Computed values

wurtzite GaN (space group P63mc), F on N's site next to a vacancy of Ga, charge +1, spin 1, about Cs symmetry, nucleus: Ga with 4 N at 1.88 to 1.99 Å, 3.29 Å from the atom with the most spin, mean of 2 alike by DD-PBE0 on HSE06 geometries (remark: the ground state is unsure) -> ⁶⁹Ga nuclear quadrupole coupling eQV_zz/h -21.9 MHz, Voronoi spin population of the atom -0.002 electrons
monoclinic gallium sesquioxide, As on the O site (As_O), charge 0, spin 1/2, on the O site with 3 Ga at a mean 1.91 Å, about Cs symmetry, nucleus: Ga with 5 O at 1.94 to 2.17 Å and 1 As at 2.34 Å, 2.34 Å from the atom with the most spin, mean of 2 alike by DD-PBE0 on HSE06 geometries (remark: this charge is never the stable one) -> ⁶⁹Ga nuclear quadrupole coupling eQV_zz/h -31.9 MHz, Voronoi spin population of the atom 0.026 electrons
indium gallium zinc oxide (InGaZnO4) (space group P2/m, #10), Si–O defect pair (Si_Ga–O_i), Ga and Zn ordered in rows, charge 0, spin 1/2, about C1 symmetry, nucleus: Ga with 5 O at 1.83 to 2.16 Å, 3.46 Å from the atom with the most spin by PBEsol on HSE06 geometries (remark: this charge is never the stable one) -> ⁶⁹Ga nuclear quadrupole coupling eQV_zz/h -26.8 MHz, Voronoi spin population of the atom 0.001 electrons